Computed values

Formula  Symmetry  System  Theory  Remark  Result
K2NiAs2  Cmcm  -  PBE  -  formation energy from the elements -0.4 eV/atom
InGaAlSb3  P3m1  +0.5% biaxial strain in the (0001) plane  PBE0  -  computed E_gap 0.0 eV
cubic PTO  Pm-3m  -  HSE03  -  computed direct gap E_g,dir 2.488 eV
CrTaO4  Cmmm  -3% biaxial strain in the (001) plane, other dimensions held  PBEsol+U  -  magnetization M 0.5 μ_B/atom
Ti2HfCN2  Imm2  -  LDA  doubtful: it includes the strain energy of another functional's geometry  formation energy from the elements -1.7 eV/atom
Ti2CoNiGe2  Pmn21  -  PBE  -  lattice parameter along the a axis 3.765 angstrom; b 6.255 angstrom; c-axis lattice parameter 7.110 angstrom; density 7.112 g/cm³; mean nearest-neighbor separation 2.449 angstrom; minimum first-shell distance around Co 2.361 angstrom
ordered AlSb0.75P0.25  P-43m  +1% uniaxial strain along [111]  WC  -  cell volume per atom 27 Å3/atom
ordered In0.8Ga0.2P0.6As0.4  R3m  -  PET-MAD-S 1.6 (machine-learned potential)  -  cell volume per atom 26 Å3/atom